Computed values

## Ti₂Co₃Ir intermetallic in Pmn2₁
GGA-PBEsol results
calculated electronic band gap: 0.00 eV

## Sc₃RhIn₃Sn₂ intermetallic in P31m, neutral rhodium-on-indium antisite defect (Rh(In)), 27-atom simulation cell
HSE results
electronic DOS in a window of about ±0.4 eV centered on the Fermi energy: 0.293 states/eV per atom

## YRh₂Zn₂ intermetallic in P4/mbm
r2SCAN+D3(BJ) results
volume per atom: 15.7 Å³/atom

## Ti₆BP₂ in P6̄2m, (101̄0) facet, 16.9 Å thick layer
HSE results
electron work function: 3.68 eV

## CrPtPd₆ intermetallic in P4/mmm, neutral palladium vacancy (V(Pd)) (site 1 of 2), 32 atoms per supercell, pure elements as reference
GGA-PBEsol results
E_f: 1.59 eV

## Ba4Zn2AsP3 in P1
GGA-PBEsol results
volume per atom: 29.4 Å³/atom

## BaCa₂P₂ (barium calcium phosphide) in P3̄m1, (101̄1) facet, 3.6 Å thick layer
PET-OMAD-S (machine-learned potential) results
surface energy σ: 0.49 J/m²

## CaMgSb₂ (calcium magnesium antimonide) in Pmmn, neutral antimony-on-magnesium antisite defect (Sb(Mg)), 32 atoms per supercell, pure elements as reference
vdW-DF3-opt2 results
remark: doubtful: it includes the strain energy of another functional's geometry
E_f: 2.05 eV

## PbCdSn2Se2S2 in C2/m
PET-MAD-S 1.6 (machine-learned potential) results
ΔE_f: -0.55 eV atom⁻¹

## MgLa₂Ge₂ (magnesium lanthanum germanide) in P4/mbm
SCAN+rVV10 results
electronic DOS in a window of about ±0.4 eV centered on the Fermi energy: 0.338 states/eV per atom

## FeIr5 in Cmmm, neutral Ir vacancy (site 1 of 3), 48-atom cell, Ir-rich
MACE-MPA-0 (machine-learned potential) results
E_f: 2.13 eV

## TiTa₆Nb₂ intermetallic in P3̄m1, (0001) facet, 17.0 Å thick layer
HSEsol results
electronic DOS in a window of about ±0.2 eV centered on the Fermi energy: 1.159 states/eV per atom

## CrB-type VB in Cmcm, (100) surface, 6.0 Å film
HSE results
electronic DOS in a window of about ±0.2 eV centered on the Fermi energy: 0.481 states/eV per atom

## ZnO2 in Pa-3, As substituting for Zn, 1 in 16
PBEsol+D3(BJ) results
remark: doubtful: it includes the strain energy of another functional's geometry
substitution energy: 3.50 eV

## YFeAl₄ intermetallic in Pmma, substitutional titanium on the yttrium site (Ti(Y)), 1-in-4 replacement
r²SCAN results
unit cell dimension a: 7.543 Å
length of lattice vector b: 3.975 Å
unit-cell parameter c: 6.594 Å
mean dopant-site bond length (CN = 13): 3.062 Å
relative change in volume per atom: -2.839 %

## AgTl2CrCl6 in C2/m
HSE results
calculated largest spacing between adjacent energy levels near the Fermi level: 2.730 eV
calculated gap between the highest occupied and lowest unoccupied levels: 2.730 eV
largest single-site spin moment (m_max): 2.894 μB

## SrCaAg in P-1
GGA-PBEsol results
volume per atom: 33.6 Å³/atom

## CrV₂S₄ (chromium vanadium sulfide) in P1̄
mBEEF results
remark: doubtful
electronic DOS in a window of about ±0.4 eV centered on the Fermi energy: 0.194 states/eV per atom
largest single-site spin moment (m_max): 2.786 μB

## Sr4Au2N in I4/mmm, (001) surface, 15.7 Å film
r²SCAN results
surface energy σ: 0.42 J/m²

## Cu₂Ga₂Se₃Te in C2, substitutional aluminum on the gallium site (Al(Ga)), 1-in-8 replacement
DFT-LDA results
calculated largest spacing between adjacent energy levels near the Fermi level: 0.288 eV
calculated gap between the highest occupied and lowest unoccupied levels: 0.288 eV

## Rh₅NiIn₆ intermetallic in P2/m
PET-OMat-S (machine-learned potential) results
remark: without LO-TO splitting
highest optical phonon frequency at Γ: 192 cm⁻¹

## Zr4SeS3 in I4mm
MACE-MPA-0 (machine-learned potential) results
ΔE_f: -1.39 eV atom⁻¹

## PtSbSe in Pmn2₁, (010) facet, 10.3 Å thick layer
HSE results
remark: doubtful: it includes the strain energy of another functional's geometry
surface energy σ: 1.29 J/m²

## Fe3Nb3SO11 in P1, close pair
MACE-MPA-0 (machine-learned potential) results
remark: not the ground state; doubtful: the cells may differ in a second way, such as a distortion that only some of them made, so their differences needn't come from the stated change
pairwise interaction energy ΔE_int (positive = repulsive): -0.808 eV

## CuC₄N₂H₄Cl₂, neutral carbon-on-nitrogen antisite defect (C(N)) in a sheet, 26-atom simulation cell
HSE results
ionization potential (IP): 7.01 eV

## Pd₃Se₄ (palladium selenide) in C2/m
HSE06+D3(BJ) results
calculated electronic band gap: 0.00 eV

## Li6FeCl8 in Fm-3m, Br substituting for Cl (6-fold site), 6.25% Br
PBEsol+U+SOC results
M_tot per cell: 8.005 μB
largest single-site spin moment (m_max): 3.710 μB

## MgRhSi₂ (magnesium rhodium silicide) in Cmcm, neutral interstitial nitrogen (Nᵢ), 32 atoms per supercell, pure elements as reference
GGA-PBEsol results
E_f: -0.25 eV

## LaPdBi₂ intermetallic in P4/nmm, (100) facet, 9.3 Å thick layer
BLYP results
electronic DOS in a window of about ±0.2 eV centered on the Fermi energy: 0.624 states/eV per atom

## BaYPt₂ intermetallic in P4/mmm, (110) facet, 10.1 Å thick layer
MS-PBEl results
remark: doubtful: it includes the strain energy of another functional's geometry
surface energy σ: 0.67 J/m²

## SrSnTeO₆ in P312
HISS+SOC results
calculated lowest direct band-gap energy E_dir: 5.792 eV

## Ca₃Ni₄Si₄ (calcium nickel silicide) in I4̄3m, neutral calcium vacancy (V(Ca)), 33 atoms per supercell, pure elements as reference
rMS-RPBEl results
remark: doubtful: it includes the strain energy of another functional's geometry
E_f: 1.97 eV